| compound | symmetry | case | functional | remark | substitution energy [eV] |
|---|---|---|---|---|---|
| C54 titanium disilicide | - | W_Ti defect, 1/12 substitution | PBEsol | - | 0.58 |
| MoS3SeV | P3m1, trigonal | Ga_V defect, 1/4 substitution | PBE+D3(BJ) | - | 3.21 |
| B2S2Te | I41md | Ge substituting for B, 1 in 12 | PBE+D3(BJ) | doubtful: it includes the strain energy of another functional's geometry | 1.50 |
| rhombohedral potassium metaniobate | - | Cd_K defect, 1/7 substitution | PET-OMat-S (machine-learned potential) | - | 3.05 |
| Cu2O | Pn-3m | H substituting for O, 1 in 8 | r2SCAN | doubtful | 3.29 |
| ordered InSe0.75S0.25 | P3m1, trigonal | Cd_In defect (site 2 of 4), 1/16 substitution | PBE+D3(BJ) | - | 0.80 |
| ordered In0.8Ga0.2Sb | Cm, monoclinic | Zn_In defect (site 3 of 4), 1/12 substitution | r2SCAN | doubtful: it includes the strain energy of another functional's geometry | 0.56 |
| cubic KSF | Fm-3m, cubic | Cs_K defect, 1/8 substitution | PBEsol | doubtful: it includes the strain energy of another functional's geometry | 0.11 |
| Ga2NP | P3m1, trigonal | Si_N defect (site 1 of 2), 1/8 substitution | MACE-MPA-0 (machine-learned potential) | - | 1.35 |
| fcc metallic silver | - | Au_Ag defect, 1/27 substitution | r2SCAN | doubtful: it includes the strain energy of another functional's geometry | -0.24 |
| CsCl-type LaZn | Pm-3m | In substituting for Zn, 1 in 16 | LDA | doubtful: it includes the strain energy of another functional's geometry | -0.46 |
| zirconium vanadium nitride Zr3VN4 | P4/mmm, tetragonal | Ta_V defect, 1/4 substitution | PBE | - | 0.17 |